Simulation summary

r²SCAN+U predicts that CaAc2CoO6 in P21/c has a mean spins with what they induce (Co) of 1 μB.
r²SCAN predicts that Au2PdGa in Fmmm has a volume of 16.3 Å³ per atom.
r²SCAN gives Ba2C in P4/mmm a resistivity times mean free path along worst axis of 69.5 ×10⁻¹⁶ Ω m² and a spin polarisation of current of -4 %.
r²SCAN+rVV10 gives Rb2NaZnBi2 in Ibam a plasma frequency of 1.35 eV, a rms Fermi velocity of 2.18 ×10⁵ m/s, a resistivity times mean free path of 64.6 ×10⁻¹⁶ Ω m², a lowest plasma frequency of 0.68 eV, a highest plasma frequency of 1.59 eV and a resistivity times mean free path along best axis of 45.3 ×10⁻¹⁶ Ω m².
HSE06 predicts that SrBeHf2N4 in Cmcm has a calculated band gap of 1.56 eV.
r²SCAN+U gives MgMnVO4 in C2221 a formation energy of -2.55 eV per atom.
r²SCAN predicts that EuCuScSe2S in Cmcm has a magnetic moment of 1.17 μB per atom.
r²SCAN+U gives BaLaMnO4 in Pnma a bulk over shear modulus of 1.98, a longitudinal sound speed of 5.75 km/s, a transverse sound speed of 3.16 km/s, a mean sound speed of 3.52 km/s, a Debye temperature of 428 K and a minimum lattice thermal conductivity of 1.1 W/(m K).